First-principles data

- LuRhPdSn (F-43m): DFT-r2SCAN D_calc 11.63 g cm⁻³, energy relative to competing phases 31 meV per atom, cohesive energy (E_coh) 5.13 eV atom⁻¹, Fermi-level density of states 0.55 per eV per atom